1. TlPbTmCl6 (P-31c): r2SCAN+rVV10 shifted to the HSE06 gap (remark: 4f levels left out) onset of direct absorption at 1 per μm 5.02 eV, calculated onset above band gap 0.04 eV, onset of direct absorption at 10 per μm 5.48 eV, direct absorption at 589 nm 0.00 per μm, efficiency of an ideal solar cell 0.5 μm thick by direct absorption 0.0 %
2. trigonal MnMg₂K₃F₉ (P3̄m1): r2SCAN+U shifted to the HSE06 gap onset of direct absorption at 1 per μm 8.57 eV, calculated onset above band gap 2.74 eV, onset of direct absorption at 10 per μm 9.50 eV, direct absorption at 589 nm 0.00 per μm, efficiency of an ideal solar cell 0.5 μm thick by direct absorption 0.0 %
3. alpha-Si₃N₄: r2SCAN shifted to the HSE06 gap onset of direct absorption at 1 per μm 6.57 eV, calculated onset above band gap 0.43 eV, onset of direct absorption at 10 per μm 7.30 eV, direct absorption at 589 nm 0.00 per μm, efficiency of an ideal solar cell 0.5 μm thick by direct absorption 0.0 %
4. monoclinic K₄Cm₂(CO₃)₃F₄ (C2): r2SCAN shifted to the HSE06 gap onset of direct absorption at 1 per μm 6.22 eV, calculated onset above band gap 0.07 eV, onset of direct absorption at 10 per μm 6.58 eV, direct absorption at 589 nm 0.00 per μm, efficiency of an ideal solar cell 0.5 μm thick by direct absorption 0.0 %
5. orthorhombic Mn₄Tb₂Ba₂O₁₁ (Ibam): r2SCAN+U shifted to the HSE06 gap (remark: 4f levels left out) onset of direct absorption at 1 per μm 3.12 eV, calculated onset above band gap 0.19 eV, onset of direct absorption at 10 per μm 3.24 eV, direct absorption at 589 nm 0.00 per μm, efficiency of an ideal solar cell 0.5 μm thick by direct absorption 3.1 %
6. Na5SbS4Br2 (Amm2): r2SCAN+rVV10 shifted to the HSE06 gap onset of direct absorption at 1 per μm 3.67 eV, calculated onset above band gap 0.31 eV, onset of direct absorption at 10 per μm 3.88 eV, direct absorption at 589 nm 0.00 per μm, efficiency of an ideal solar cell 0.5 μm thick by direct absorption 0.6 %
7. orthorhombic CaO₃ (Aea2): r2SCAN shifted to the HSE06 gap onset of direct absorption at 1 per μm 5.07 eV, calculated onset above band gap 0.39 eV, onset of direct absorption at 10 per μm 5.86 eV, direct absorption at 589 nm 0.00 per μm, efficiency of an ideal solar cell 0.5 μm thick by direct absorption 0.0 %
8. triclinic AlCuBrCl₃ (P1): r2SCAN+rVV10 shifted to the HSE06 gap onset of direct absorption at 1 per μm 4.73 eV, calculated onset above band gap 0.21 eV, onset of direct absorption at 10 per μm 6.00 eV, direct absorption at 589 nm 0.00 per μm, efficiency of an ideal solar cell 0.5 μm thick by direct absorption 0.0 %
9. In2HfF6 (C2/m): r2SCAN+rVV10 shifted to the HSE06 gap onset of direct absorption at 1 per μm 3.74 eV, calculated onset above band gap 0.50 eV, onset of direct absorption at 10 per μm 3.74 eV, direct absorption at 589 nm 0.00 per μm, efficiency of an ideal solar cell 0.5 μm thick by direct absorption 0.4 %
10. monoclinic ReRbO₃S (P2₁/c): r2SCAN shifted to the HSE06 gap onset of direct absorption at 1 per μm 3.87 eV, calculated onset above band gap 0.00 eV, onset of direct absorption at 10 per μm 3.97 eV, direct absorption at 589 nm 0.00 per μm, efficiency of an ideal solar cell 0.5 μm thick by direct absorption 0.1 %
11. KAu(SO4)2 (P-1): r2SCAN shifted to the HSE06 gap onset of direct absorption at 1 per μm 3.74 eV, calculated onset above band gap 0.32 eV, onset of direct absorption at 10 per μm 3.94 eV, direct absorption at 589 nm 0.00 per μm, efficiency of an ideal solar cell 0.5 μm thick by direct absorption 0.5 %
12. triclinic C₁₆H₁₄N₂O₂S (P1̄): r2SCAN+rVV10 shifted to the HSE06 gap onset of direct absorption at 1 per μm 3.68 eV, calculated onset above band gap 0.07 eV, onset of direct absorption at 10 per μm 4.14 eV, direct absorption at 589 nm 0.00 per μm, efficiency of an ideal solar cell 0.5 μm thick by direct absorption 0.6 %